compound & symmetry & functional & remark & specific surface energy [J m⁻²] \\
\hline
Ag8HfK8Mg8O32Sn7 (101) surface & P1 & r²SCAN+rVV10 & may be polar & 1.09 \\